Calculated properties

Fe$_5$Co$_4$Ge (No. 166) (double counting: fixed, bands: r2scan, kelvin: 600) was studied in r2SCAN+DMFT at 600 K with a fixed double counting, paramagnetic, with an assumed rate for phonons, where its resistivity at 600 K by DMFT equals 127.2 μΩ cm and its paramagnet's Seebeck coefficient at 600 K by DMFT equals -13 μV/K.

Within r2SCAN+DMFT at 600 K with a fixed double counting, paramagnetic, with an assumed rate for phonons, hexagonal Fe$_3$Ge is found to have a resistivity at 600 K by DMFT of 107 μΩ cm.

Fe$_2$Si (No. 164) was studied in r2SCAN+DMFT at 600 K with a fixed double counting, paramagnetic, with an assumed rate for phonons, where its resistivity at 600 K by DMFT equals 197 μΩ cm and its Seebeck coefficient at 600 K by DMFT equals -24.4 μV/K.

Within r2SCAN+DMFT at 600 K with a fixed double counting, paramagnetic, with an assumed rate for phonons, Fe$_2$CoAl (No. 47) (double counting: fixed, bands: r2scan, kelvin: 600) is found to have a resistivity at 600 K by DMFT of 129.9 μΩ cm and a paramagnet's Seebeck coefficient at 600 K by DMFT of -2 μV/K.

Within r2SCAN+DMFT at 600 K with a fixed double counting, paramagnetic, with an assumed rate for phonons, ScNi (No. 221) (remark: with mostly assumed scattering) is found to have a resistivity at 600 K by DMFT of 17 μΩ cm and a Seebeck coefficient at 600 K by DMFT of 0.0 μV/K.

Within r2SCAN+DMFT at 600 K with a fixed double counting, paramagnetic, with an assumed rate for phonons, Fe$_8$Co (No. 139) is found to have a resistivity at 600 K by DMFT of 65.9 μΩ cm and a paramagnet's Seebeck coefficient at 600 K by DMFT of -1 μV/K.

Within r2SCAN+DMFT at 600 K with a fixed double counting, paramagnetic, with an assumed rate for phonons, Mn3Fe13 (Amm2) is found to have a resistivity at 600 K by DMFT of 74 μΩ cm and a paramagnet's Seebeck coefficient at 600 K by DMFT of -1 μV/K.

Within r2SCAN+DMFT at 600 K, paramagnetic, with an assumed rate for phonons, NbV2O7 (Pa-3) (remark: with mostly assumed scattering) is found to have a resistivity at 600 K by DMFT of 305 μΩ cm and a Seebeck coefficient at 600 K by DMFT of -15.8 μV/K.